DFT results

Within r2SCAN, TiAl$_{3}$ (titanium trialuminide) (I4/mmm, #139) (at 300 K) is found to have a cubic forces at classical thermal displacements percent of harmonic of 13 and a four phonon percent of heat carrying phonons scattering of 15.
Within r²SCAN+U, Ca$_{2}$MnInO$_{5}$ (P2$_{1}$, #4) (at 300 K) is found to have a cubic forces at classical thermal displacements percent of harmonic of 17, a four phonon percent of heat carrying phonons scattering of 14 and a tunnelling percent of conductivity of 20.